{"formula": "TiVB₃", "sg": "Pmma, #51", "xc": "r²SCAN", "density [g/cm³]": 5.02, "energy above competing phases [meV/atom]": 19, "cohesive energy [eV/atom]": 6.60, "states at Fermi level [per eV per atom]": 0.19}
{"formula": "PdS2Br6", "sg": "P-1", "xc": "HSE", "calculated least direct gap [eV]": 2.48}
{"formula": "SrCoGeO₄", "sg": "Cc, #9", "xc": "r2SCAN+U", "volume [Å³/atom]": 14.4}
{"formula": "HfTiMo", "sg": "Cmcm", "xc": "GGA-PBE", "volume [Å³/atom]": 18.2}